First-principles data

crystal  space group  system  functional  remark  result
orthorhombic Pd3S  Cmcm, No. 63  uniaxially strained by -1.5% along [100]  PBEsol  -  density of states N(E) averaged over approximately EF ± 0.2 eV 0.370 states/eV per atom; elastic strain energy 1.441 meV per atom; uniaxial stress (+ tensile, − compressive) -2.199 GPa
hexagonal Ni7Pd  P-6m2, No. 187  -  HSE06  doubtful: the cell isn't fully relaxed  density of states N(E) averaged over approximately EF ± 0.2 eV 0.266 states/eV per atom; electron spin polarization in an energy window around EF -21.39 %; maximum atom-resolved spin moment 1.030 μ_B
orthorhombic MnNi2  Immm, No. 71  -  PBEsol+SOC  not the ground state  density of states N(E) averaged over approximately EF ± 0.2 eV 1.668 states/eV per atom; maximum atom-resolved spin moment 1.825 μ_B; maximum absolute local orbital moment 0.015 μ_B
cubic trimanganese silicide  Pm-3n, No. 223  spin-restricted  r2SCAN  -  density of states N(E) averaged over approximately EF ± 0.2 eV 1.514 states/eV per atom
monoclinic Mo2ReS4Se2  Cm, No. 8  at p = 4 GPa  r2SCAN+rVV10  -  density of states N(E) averaged over approximately EF ± 0.2 eV 0.523 states/eV per atom
MnIrO4  P2/m  +2% biaxial strain in the (100) plane  mBEEF  doubtful  density of states N(E) averaged over approximately EF ± 0.2 eV 0.353 states/eV per atom; electron spin polarization in an energy window around EF 63.02 %; maximum atom-resolved spin moment 3.085 μ_B
orthorhombic Cu3IrPt2  Pmmm, No. 47  -  HSE12s  -  density of states N(E) averaged over approximately EF ± 0.2 eV 0.424 states/eV per atom
MgZrNi4  F-43m  -  BEEF-vdW  -  density of states N(E) averaged over approximately EF ± 0.2 eV 0.650 states/eV per atom; G_Hill 68.17 GPa; isotropic Young's modulus in the Voigt–Reuss–Hill (VRH) scheme 176.8 GPa; elastic stiffness coefficient c11 213.3 GPa; elastic stiffness coefficient c12 110.2 GPa; elastic stiffness coefficient c44 82.22 GPa
CuSi  Immm  -  OFR2  -  density of states N(E) averaged over approximately EF ± 0.2 eV 0.256 states/eV per atom; average vF 8.253 10⁵ m/s
Ta2WGe2  P4/mbm  -1.5% biaxial strain in the (001) plane  LDA (VWN)  -  density of states N(E) averaged over approximately EF ± 0.2 eV 0.541 states/eV per atom
Ba2Zn3  R-3m  -  r2SCAN  -  density of states N(E) averaged over approximately EF ± 0.2 eV 1.083 states/eV per atom
trigonal Al3Ni2Ru  P-3m1, No. 164  under biaxial strain of +1.5% in the (11-20) plane, other dimensions fixed  r2SCAN  -  density of states N(E) averaged over approximately EF ± 0.2 eV 0.504 states/eV per atom; elastic strain energy 7.424 meV per atom; mean in-plane normal stress in the tension-positive convention 6.157 GPa
hexagonal InNTi2  P6_3/mmc, No. 194  under biaxial strain of +3% in the (0001) plane, other dimensions fixed  MS-PBEl  -  density of states N(E) averaged over approximately EF ± 0.2 eV 0.643 states/eV per atom; elastic strain energy 23.70 meV per atom; mean in-plane normal stress in the tension-positive convention 7.840 GPa
monoclinic GePdPtSi  Pm, No. 6  uniaxially strained by -1% along [001]  r2SCAN  -  density of states N(E) averaged over approximately EF ± 0.2 eV 0.240 states/eV per atom; elastic strain energy 0.673 meV per atom; uniaxial stress (+ tensile, − compressive) -1.528 GPa
orthorhombic Al2C2Ta  Immm, No. 71  -  r2SCAN+SOC  -  density of states N(E) averaged over approximately EF ± 0.2 eV 0.350 states/eV per atom
tetragonal Ag6As2Sr  P4/mmm, No. 123  at p = 6 GPa  PBEsol  -  density of states N(E) averaged over approximately EF ± 0.2 eV 0.342 states/eV per atom
Ti3AuIn2  P4/mmm  on the lattice of Sc3AuIn2  r2SCAN  -  density of states N(E) averaged over approximately EF ± 0.2 eV 0.772 states/eV per atom; electron spin polarization in an energy window around EF 45.68 %; elastic stiffness coefficient c11 58.85 GPa; elastic stiffness coefficient c12 31.12 GPa; elastic stiffness coefficient c13 48.00 GPa; elastic stiffness coefficient c33 29.52 GPa
tetragonal CoRuSi  P4/nmm, No. 129  -  PBEsol  -  density of states N(E) averaged over approximately EF ± 0.2 eV 1.264 states/eV per atom; electron spin polarization in an energy window around EF -2.50 %; G_Hill 99.34 GPa; isotropic Young's modulus in the Voigt–Reuss–Hill (VRH) scheme 263.4 GPa; elastic stiffness coefficient c11 326.5 GPa; elastic stiffness coefficient c12 222.5 GPa
tetragonal Fe4NiPd2Rh  P4/mmm, No. 123  -  OFR2  -  density of states N(E) averaged over approximately EF ± 0.2 eV 0.731 states/eV per atom; electron spin polarization in an energy window around EF -44.02 %; maximum atom-resolved spin moment 2.866 μ_B
CaGa2  P6/mmm  -  PBEsol+SOC  -  density of states N(E) averaged over approximately EF ± 0.2 eV 0.431 states/eV per atom; average vF 7.214 10⁵ m/s
tetragonal CHg2LaOs2  P4/mmm, No. 123  lattice fixed to that of LaOs2Zn2C  r2SCAN+SOC  -  density of states N(E) averaged over approximately EF ± 0.2 eV 0.478 states/eV per atom
monoclinic Al6CuRu2  C2/m, No. 12  -  AM05  -  density of states N(E) averaged over approximately EF ± 0.2 eV 0.209 states/eV per atom
tetragonal Nb5Se2  I4/mmm, No. 139  -  optPBE-vdW  -  density of states N(E) averaged over approximately EF ± 0.2 eV 0.809 states/eV per atom
tetragonal CoFe3MnNi  P4mm, No. 99  -  rMS-RPBEl  -  density of states N(E) averaged over approximately EF ± 0.2 eV 0.983 states/eV per atom; electron spin polarization in an energy window around EF -37.54 %; maximum atom-resolved spin moment 2.898 μ_B
cubic BiCu3Se4  P-43m, No. 215  -  r2SCAN  -  density of states N(E) averaged over approximately EF ± 0.2 eV 0.589 states/eV per atom
rhombohedral MoRu  R-3m, No. 166  -  PBEsol  -  density of states N(E) averaged over approximately EF ± 0.2 eV 1.015 states/eV per atom; average vF 5.563 10⁵ m/s
cubic CaLi  Pm-3m, No. 221  -  r2SCAN  -  density of states N(E) averaged over approximately EF ± 0.2 eV 0.847 states/eV per atom; average vF 6.049 10⁵ m/s; G_Hill 8.99 GPa; isotropic Young's modulus in the Voigt–Reuss–Hill (VRH) scheme 22.83 GPa; elastic stiffness coefficient c11 25.10 GPa; elastic stiffness coefficient c12 12.27 GPa
HfCr2N  Cmmm  -  BLYP  -  density of states N(E) averaged over approximately EF ± 0.2 eV 0.975 states/eV per atom; average vF 2.125 10⁵ m/s
SnSi3C2Ge2  Cm  at 3 GPa  PBEsol  -  density of states N(E) averaged over approximately EF ± 0.2 eV 0.230 states/eV per atom
hexagonal B3ReU  P6_3/mmc, No. 194  +2.4% (0001) biaxial strain  PBEsol  -  density of states N(E) averaged over approximately EF ± 0.2 eV 0.785 states/eV per atom; elastic strain energy 25.58 meV per atom; mean in-plane normal stress in the tension-positive convention 14.57 GPa
V5Al2C3  R-3m  -  PBEsol  -  density of states N(E) averaged over approximately EF ± 0.2 eV 0.504 states/eV per atom; G_Hill 152.2 GPa; isotropic Young's modulus in the Voigt–Reuss–Hill (VRH) scheme 363.6 GPa; elastic stiffness coefficient c11 395.6 GPa; elastic stiffness coefficient c12 82.73 GPa; elastic stiffness coefficient c13 117.8 GPa
rhombohedral B3Ta3W  R3m, No. 160  uniaxially strained by +1.5% along [0001]  MS1  -  density of states N(E) averaged over approximately EF ± 0.2 eV 0.415 states/eV per atom